Crystal & Symmetry & System & Theory & Remark & Result \\
\hline
BaMg2Ag3 & P6/mmm & - & PET-OMat-S (machine-learned potential) & - & volume 24.6 Å^3/atom \\
ordered Cd0.5Hg0.5Se & R3m, rhombohedral & - & B1WC & - & calculated direct gap E_g,dir 0.333 eV \\
Ca2InIO6 & R3, rhombohedral & - & SevenNet-0 (machine-learned potential) & - & volume 15.8 Å^3/atom \\
BaNi3 & R-3m, rhombohedral & ε_[0001] = -2%, uniaxial & PET-OMat-S (machine-learned potential) & without LO-TO splitting & maximum zone-center phonon frequency (no LO-TO splitting) 253 cm^-1 \\